## indium orthotantalate (InTaO$_4$) (C2/m, no. 12)
MACE-MPA-0 (machine-learned potential) results
enthalpy of formation: -2.5 eV per atom

## InSbV2O8 (P2)
PET-MAD-S 1.6 (machine-learned potential) results
remark: without LO-TO splitting
highest-frequency Γ mode without LO–TO splitting: 940 cm-1